First-principles data

Q: What does LAK give for gallium tantalate [Pnc2] (remark: doubtful: it includes the strain energy of another functional's geometry)?
A: The formation energy is -2.78 eV/atom.

Task: estimate the r²SCAN result for Hg substituting for Tl in TlBr [P63/mmc] (1 in 18).
Answer: lattice constant a 4.523 Å, lattice constant c 8.273 Å, mean distance from the doped site to its 6 nearest neighbours 3.229 Å and change in volume per atom -1.179 %

Task: estimate the HSE result for a neutral Cr-on-Nb antisite in Nb2MoCrN4 [C2/m] (32-atom cell, from the pure elements) (remark: doubtful: it includes the strain energy of another functional's geometry).
Answer: formation energy 2.89 eV

Q: What does HSE give for the (001) surface of Zr8Bi [I4/mmm] (8.4 Å film)?
A: The computed band gap is 0.00 eV.

Q: What does r²SCAN give for a thin film exposing the (0001) face of Au3 Mn1 (t ≈ 9 Å, outermost Au atoms replaced with Pt)?
A: The largest spin moment on one atom is 4.476 μB.

Q: What does MGGAC give for the Cd_Ca defect in calcium gallate [Fd-3m] (substitution level 1/4)?
A: The computed widest gap near the Fermi level is 3.375 eV and the computed gap between filled and empty levels is 3.375 eV.

Q: What does optB88-vdW give for Mn substituting for Cu in YCuBC [P4/nmm] (1 in 8)?
A: The density of states within about 0.4 eV of the Fermi level is 0.291 states/eV per atom.

Task: estimate the vdW-DF-C09 result for the V_H^{0} defect in Ba2 H2 Se1 [P-3m1] (30 atoms/cell) (remark: doubtful: a missing or small moment may come from starting with too little spin, or none).
Answer: net spin moment of the cell 0.000 μB and largest spin moment on one atom 0.000 μB

Task: estimate the MACE-MPA-0 (machine-learned potential) result for the V_Ru^{0} defect (site 1 of 2) in Al16 Ru7 Ti6 [Fm-3m] (29-atom cell, μ_i = μ_i(pure element)).
Answer: formation energy 1.77 eV

Task: estimate the HSE result for a (1 1 0) slab of ytterbium hexaboride [Pm-3m] (5.8 Å thick film) (remark: doubtful: it includes the strain energy of another functional's geometry).
Answer: surface energy 3.30 J/m2

Task: estimate the HISS result for Sc3 Zr1 [P-6m2].
Answer: density of states within about 0.2 eV of the Fermi level 1.435 states/eV per atom and mean Fermi velocity 2.350 10⁵ m/s

Task: estimate the LAK result for the In_W defect in scheelite-type barium tungstate (substitution level 1/8).
Answer: net spin moment of the cell 3 μB and largest spin moment on one atom 0.579 μB